First-principles data

1. pristine (-111) facet of m-HfO2, F atom (in C5HF6O2; bonded to C; F-C 1.33 Å; one of 2 alike) of reacted hexafluoroacetylacetone (enol) (split into C5HF6O2 (on Hf) and H (on O)), at a coverage of 0.76/nm²: HSE06 ΔSCF on r²SCAN+rVV10 geometries (remark: not checked against measurements; other products may be lower) core-level F 1s binding-energy shift relative to F bonded to C in gaseous Hhfac, a mean over 3 such atoms -0.49 eV
2. InGaZnO4 quenched into the amorphous state at 270 K ps⁻¹, O atom (bonded to 1 In, 2 Ga and 1 Zn; 2.62 Å from the defect) at an O vacancy holding one H (charge -1; as H on metal; the missing O was bonded to 1 In, 1 Ga and 2 Zn; nearest metals Ga at 1.7 Å, Zn at 1.9 Å, In at 2.1 Å, Zn at 2.2 Å and Zn at 3.4 Å): LAK on r²SCAN geometries (remark: such values missed their lab check; a learned potential made the glass; metals trap two of the electrons, and in HSE06 such forms are almost never as stable as charge +1) nuclear quadrupole coupling constant C_Q of ¹⁷O -2.64 MHz